r2SCAN+rVV10 predicts that the yttrium scandium oxide Y2Sc2O (space group P4/mmm, no. 123) has a compression modulus of 71 GPa.

r2SCAN meta-GGA predicts that Ag7MgO28P8 (space group C2, no. 5) has a compression modulus of 88 GPa.

r2SCAN meta-GGA gives interstitial S in Sc5As4Te (space group Immm) an E_bind (single S interstitial) of -1.43 eV, a lattice volume expansion due to a single sulfur interstitial of 28.8 Å3 and a total magnetic moment of the cell with one extra S atom relative to the pristine cell of 0.00 μB.

r2SCAN meta-GGA predicts that the (013) face of tungsten iron boride WFeB (space group Pnma, no. 62) has a γ_surf of 3.4 J m⁻².

r2SCAN meta-GGA gives kesterite Ag2SnTe4Zn(110) surface (remark: may be polar) a γ_surf of 0.3 J m⁻².

r2SCAN meta-GGA gives the terbium zinc selenide Tb4ZnSe3 (space group I4/mmm, no. 139) a volume per atom of 24 Å³ per atom.

r2SCAN meta-GGA predicts that the yttrium iridium boride YIr4B4 (space group P42/n, no. 86) has a ρ of 13.07 g/cm3, a formation energy with respect to competing phases of -16 meV/atom, an atomization energy per atom of 7.00 eV atom⁻¹ and a DOS at the Fermi level of 0.24 per eV per atom.

r2SCAN meta-GGA gives the (-211) surface of CaBiTaO5 (space group P1) a γ_surf of 0.8 J m⁻².

r2SCANh gives ordered Ca4Zr0.125Ti0.875N4 (space group P1, no. 1) a ρ of 3.15 g/cm3 and a formation energy with respect to competing phases of 2 meV/atom.

r2SCAN meta-GGA predicts that intermetallic Fe5Ni7 (space group C2/m, no. 12) has a volume per atom of 11 Å³ per atom.

r2SCAN meta-GGA gives the zirconium nickel nitride Zr4Ni2N (space group Fd-3m, no. 227) a calculated energy gap of 0.0 eV.

the study of doping limits (r2SCAN, against HSE06's band edges) predicts that the sodium copper indium sulfide NaCuIn2S4 (space group I-4, no. 82) has an E_CBM − E_pin for n-type doping of 0.02 eV and an EF − EV at the p-type doping limit of 0.49 eV.

r2SCAN meta-GGA gives Sc2Fe3Au (space group R-3m) a largest site-resolved magnetic moment of 2.70 μB, a Js of 0.73 T, a magnitude of the spin polarization at the Fermi level of 48 % and an energy of the lowest non-ferromagnetic order relative to the ferromagnetic state of 17 meV per magnetic atom.

r2SCAN meta-GGA gives AgIn3As2Se2 (space group P-4m2) a ρ of 5.57 g/cm3, a formation energy with respect to competing phases of 7 meV/atom and an atomization energy per atom of 3.06 eV atom⁻¹.

r2SCAN meta-GGA predicts that BGeLaO5 (space group P31, no. 144) has a shear modulus μ of 65 GPa and a Young's modulus E of 169 GPa.

r2SCAN+rVV10 gives the calcium lanthanum platinum oxide CaLa2PtO6 (space group P21/c, no. 14) a volume per atom of 14 Å³ per atom.

RPBE gives intermetallic MnPd7(111) surface (space group Fm-3m, no. 225) (remark: on the MnPd3 side of (111), next to Mn and Pd) a RPBE energy barrier for O2 dissociation from the molecularly adsorbed state of 0.34 eV and an E_ads(dissociated O2, adjacent fragments, RPBE) of -1.49 eV.

r2SCAN+rVV10 gives the copper mercury tin telluride Cu2HgSnTe4 (space group I-4, no. 82) a shear modulus μ of 20 GPa and a Young's modulus E of 54 GPa.

r2SCAN meta-GGA gives the yttrium oxide Y3O (space group R-3c, no. 167) (remark: with most of the surface rearranged) an elongation of the Wulff shape of 1.1, an ECS flatness of 1, a Wulff-averaged surface energy of 0.967 J m⁻², a formation energy ΔEf for a 5 nm crystallite of -1.336 eV atom⁻¹ and an equilibrium crystal shape (ECS) sphericity Ψ of 0.94.

r2SCAN meta-GGA gives the scandium niobium oxide ScNbO2 (space group P21/m, no. 11) a net spin moment of 0.0 μB per atom.

r2SCAN meta-GGA predicts that the (120) face of bismuth copper gallium oxide BiCu8Ga7O16 (space group C2/m, no. 12) has an IP of 4.8 eV.

r2SCAN meta-GGA gives the scandium copper germanide Sc6Cu5Ge (space group Immm, no. 71) a volume per atom of 17 Å³ per atom.

DFT (PBEsol) gives CN4Ti8 (space group P-4m2, no. 115) a ρ of 5.03 g/cm3, a formation energy with respect to competing phases of 56 meV/atom and a DOS at the Fermi level of 0.57 per eV per atom.

revTPSS predicts that intermetallic Sc4CoZn3 (space group P4/mmm, no. 123) (remark: the magnetic order is undecided) has a net spin moment of 0.1 μB per atom.

HSE06 hybrid DFT predicts that the potassium sulfide K2S3 (space group Cmc21, no. 36) has a calculated energy gap of 2.4 eV.

r2SCAN meta-GGA gives the lithium gadolinium antimonide Li3GdSb2 (space group P-3m1, no. 164) a heat of formation of -1.0 eV atom⁻¹.

r2SCAN meta-GGA predicts that the (100) surface of ZrSnO4 (space group Cmmm) (remark: with the H2O split) has an Ead for H2O adsorption of -1.71 eV.

r2SCAN+rVV10 predicts that the gallium bismuth arsenide Ga2BiAs (space group I-42d, no. 122) has an area fraction of {001} facets in the Wulff shape of 0.0 %.

r2SCAN+rVV10 predicts that C5H4O3N2S2 (space group P-1, no. 2) has a shear modulus μ of 10 GPa and a Young's modulus E of 27 GPa.

the study of adsorption in HSE06 (starting from r2SCAN's structures) gives 1T-NbS2(0001) surface a hydrogen adsorption energy calculated with the HSE06 hybrid functional of 0.01 eV.

r2SCAN meta-GGA predicts that the praseodymium manganese oxide PrMnO4 (space group P21/c, no. 14) has a ρ of 5.38 g/cm3 and a formation energy with respect to competing phases of -49 meV/atom.

r2SCAN meta-GGA predicts that Sc2FeGa8 (space group P4/mmm) has a heat of formation of -0.4 eV atom⁻¹.